Simulation summary

BaCuSn (space group #129) was studied in r2SCAN+SOC, where its DOS within ~0.2 eV of EF equals 0.581 states/eV per atom.

Within MS1, CGeSi6 (space group #160) is found to have a DOS within ~0.2 eV of EF of 0.032 states/eV per atom.